Pb2Ti3O8 (#12), temperature: 300, carriers: electrons, doping: 19 / phonons at Γ and the response to a field (r2SCAN+rVV10) / low-frequency dielectric constant used as input to AMSET: 52.4 / effective energy of the polar optical phonons: 60 meV